[HSE06] Y2CoZn [P4/mmm], (110) surface, 9.6 Å film: magnetic moment per atom = 0.23 μB/atom
[HSE06] ThP₂S₆ (101) [P4₂/m, No. 84], 11.3 Å slab (remark: doubtful: it includes the strain energy of another functional's geometry): specific surface energy = 0.30 J/m2
[HSE06] Cd₆S₂Se₃Te [P31m, No. 157]: electron band mass = 0.13 m₀
[r2SCAN+SOC] La₅Ga₂ [C2/c, No. 15]: D(E) averaged from about 0.4 eV below to about 0.4 eV above EF = 1.079 states/eV per atom
[PET-OMat-S (machine-learned potential)] MoNi₂Si₃ [Pmc2₁, No. 26]: B0 = 178 GPa
[vdW-DF2] MgCN₂ (magnesium cyanamide) [I-42d, No. 122], (110) surface plane, 15.8 Å slab (remark: doubtful: it includes the strain energy of another functional's geometry): specific surface energy = 0.61 J/m2
[PBEsol] InAl₃N₂P₂ (11-20) [P3m1, No. 156], 3.5 Å slab: calculated energy band gap = 1.77 eV
[MS0] Mg₃La₃PdIn₂, (10-10) slab, ca. 13 Å thick, in the ordered crystal's own setting, outermost In sites occupied by Sn: D(E) averaged from about 0.2 eV below to about 0.2 eV above EF = 0.868 states/eV per atom
[r2SCAN] RhCu2Al4 [Cmmm], Fe substituting for Cu, 1 in 8 (remark: doubtful): total spin moment per cell = 1.289 μB, highest spin moment of any atom = 1.623 μB
[rMS-RPBEl] ScTi4Ir5 [P4/mmm], (101) surface, 8.7 Å film (remark: doubtful): D(E) averaged from about 0.2 eV below to about 0.2 eV above EF = 0.654 states/eV per atom
[r2SCAN] Rh₂Pt [P-3m1, No. 164]: D(E) averaged from about 0.2 eV below to about 0.2 eV above EF = 1.517 states/eV per atom, mean Fermi speed = 4.287 10⁵ m/s
[r2SCAN] BaLaSi2 [Cmcm], (100) surface, 11.4 Å film: D(E) averaged from about 0.2 eV below to about 0.2 eV above EF = 0.683 states/eV per atom